* CaAuGa [Imm2]: PET-OMat-S (machine-learned potential) bulk modulus 59 GPa
* Ti4CSb2 [I4/mmm]: PBEsol+DMFT highest long-lived on-site d-electron moment in the paramagnetic (PM) phase 0.332 μ_B, largest instantaneous d-electron local moment 1.683 μ_B, quasiparticle mass renormalization 1.295
* MgYPdAu [F-43m]: optB86b-vdW (remark: doubtful: it includes the strain energy of another functional's geometry) heat of formation -0.80 eV atom⁻¹
* La6In2C [Fm-3m], neutral In interstitial (In_i), 36-atom simulation cell: r²SCAN+SOC D(E) averaged from about 0.4 eV below to about 0.4 eV above E_F 0.894 states/eV per atom